{"formula": "Ru(0001) (clean surface)", "case": "reaction Hf(NMe2)4 → Hf(NMe2)3* + NMe2* (Hf(NMe2)4 = tetrakis(dimethylamido)hafnium) at a full inhibitor layer of butylsilane (bound by SiH3(nBu) → SiC4H10* + H2; 6.3 per nm²), surface cell area 1.57 nm², p = 10 Pa", "xc": "transition-state theory on optB88-vdW//r2SCAN+rVV10", "remark": "not checked against measurements; a surface atom is drawn up, over an unknown barrier; from a constrained structure, not a true saddle; its electronic state is in doubt; the inhibitors move aside, over an unknown barrier; the reference layer relaxed to a lower form; with estimated vibrations", "Arrhenius activation energy E_a with the adsorbed state as initial state, T = 250 °C [eV]": 6.94, "log10(k/s⁻¹) from the adsorbed state at 250 °C": -58.3, "decadic logarithm of the reaction probability per incident molecule at 250 °C": -70.1}
{"formula": "bare TiN(100) surface", "case": "reaction [C3H5O]* + Ru(EtCp)2 → EtCp* + [C3H5O]Ru(EtCp)* (Ru(EtCp)2 = bis(ethylcyclopentadienyl)ruthenium) at a full inhibitor layer of acetone (bound by acetone → C3H5O* + ½ H2; 3.4 per nm²), surface cell area 1.78 nm², p = 10 Pa", "xc": "transition-state theory on rev-vdW-DF2//r2SCAN+rVV10", "remark": "not checked against measurements; from a constrained structure, not a true saddle; with estimated vibrations", "Arrhenius activation energy E_a with the adsorbed state as initial state, T = 250 °C [eV]": 4.84, "log10(k/s⁻¹) from the adsorbed state at 250 °C": -33.2, "decadic logarithm of the reaction probability per incident molecule at 250 °C": -46.6}
{"formula": "amorphous HfO2 with 6.7 OH per nm² on which Ru(chd)(CO)3 has adsorbed as Ru(chd)(CO)2* with release of CO", "case": "reaction Ru(chd)(CO)2* + H2 → Ru(chd)(CO)2(H2) (which leaves the surface), surface cell area 1.19 nm², p = 10 Pa", "xc": "transition-state theory on HSE06-D3(BJ)//r2SCAN+rVV10", "remark": "not checked against measurements; one patch of a glass that a learned potential made", "Arrhenius activation energy E_a with the adsorbed state as initial state, T = 250 °C [eV]": 0.51, "log10(k/s⁻¹) from the adsorbed state at 250 °C": 7.3, "log10 k_r (reverse reaction, k_r in s⁻¹) at 250 °C": 8.2, "Arrhenius activation energy for desorption of the gaseous product at 250 °C [eV]": 1.00, "log10 k in s⁻¹ for the product desorption step at 250 °C": 8.1, "decadic logarithm of the reaction probability per incident molecule at 250 °C": -5.8}
{"formula": "amorphous SiO2 with 4.1 OH per nm²", "case": "reaction Ru(tmm)(CO)3 → Ru(tmm)(CO)2* + CO (Ru(tmm)(CO)3 = tricarbonyl(trimethylenemethane)ruthenium) at a full inhibitor layer of (dimethylamino)dimethyl(octyl)silane (bound by SiMe2(nOct)(NMe2) + H* → SiC10H23* + C2H7N; 2.8 per nm²), less one molecule per cell,, 1.45 nm² cell, gas at 10 Pa", "xc": "transition-state theory on optB88-vdW//r2SCAN+rVV10", "remark": "not checked against measurements; an unconfirmed saddle; one patch of a glass that a learned potential made; the reference layer relaxed to a lower form; the slab has a lower form; with estimated vibrations", "Arrhenius activation energy E_a with the adsorbed state as initial state, T = 250 °C [eV]": 1.78, "log10(k/s⁻¹) from the adsorbed state at 250 °C": -5.2, "log10 k_r (reverse reaction, k_r in s⁻¹) at 250 °C": 9.8, "decadic logarithm of the reaction probability per incident molecule at 250 °C": -14.7}
{"formula": "bare Cu(111)", "case": "reaction HfCl4 → HfCl3* + Cl* at a full inhibitor layer of butylsilane (bound by SiH3(nBu) → SiC4H11* + ½ H2; 6.1 per nm²), 1.48 nm² cell, gas at 10 Pa", "xc": "transition-state theory on r2SCAN+rVV10", "remark": "not checked against measurements; a surface atom is drawn up, over an unknown barrier; from a constrained structure, not a true saddle; with estimated vibrations", "Arrhenius activation energy E_a with the adsorbed state as initial state, T = 250 °C [eV]": 4.98, "log10 of the prefactor of the reaction from the adsorbed state in s⁻¹ at 250 °C": 12.7, "log10(k/s⁻¹) from the adsorbed state at 250 °C": -35.2, "decadic logarithm of the reaction probability per incident molecule at 250 °C": -49.8}
{"formula": "W(110), with half a layer of O in threefold hollows (2×1)", "case": "reaction HfCl4 → HfCl3* + Cl* at a full inhibitor layer of (dimethylamino)trimethylsilane (bound by SiMe3(NMe2) → SiC3H9* + C2H6N*; 1.2 per nm²), less one molecule per cell,, 1.70 nm² cell, gas at 10 Pa", "xc": "transition-state theory on r2SCAN+rVV10", "remark": "not checked against measurements; with estimated vibrations", "Arrhenius activation energy E_a with the adsorbed state as initial state, T = 250 °C [eV]": 0.15, "log10 of the prefactor of the reaction from the adsorbed state in s⁻¹ at 250 °C": 13.1, "log10(k/s⁻¹) from the adsorbed state at 250 °C": 11.7, "log10 k_r (reverse reaction, k_r in s⁻¹) at 250 °C": 11.6, "log10(forward TOF / s⁻¹) at 250 °C, without the back reaction": 4.1}
{"formula": "bare a-Al2O3", "case": "reaction [C6H5N]H* + Ru(EtCp)2 → [C6H5N]Ru(EtCp)* + EtCpH (Ru(EtCp)2 = bis(ethylcyclopentadienyl)ruthenium) at a full inhibitor layer of aniline (bound by aniline → C6H6N* + H*; 2.7 per nm²), surface cell area 1.11 nm², p = 10 Pa", "xc": "transition-state theory on r2SCAN+rVV10", "remark": "not checked against measurements; an unconfirmed saddle; one patch of a glass that a learned potential made; with estimated vibrations", "Arrhenius activation energy E_a with the adsorbed state as initial state, T = 250 °C [eV]": 3.86, "log10 of the prefactor of the reaction from the adsorbed state in s⁻¹ at 250 °C": 13.7, "log10(k/s⁻¹) from the adsorbed state at 250 °C": -23.5, "log10 k_r (reverse reaction, k_r in s⁻¹) at 250 °C": -0.5, "decadic logarithm of the reaction probability per incident molecule at 250 °C": -30.2}